Task: estimate the MACE-MPA-0 (machine-learned potential) result for Cr3NiSb4(10-10) surface (space group P-3m1, trigonal) (slab thickness = 10.3 Å).
Answer: specific surface energy 0.82 J/m^2

Task: estimate the PBEsol result for In2AlP2Sb(100) surface (space group Imm2, orthorhombic) (slab thickness = 8.4 Å).
Answer: specific surface energy 0.58 J/m^2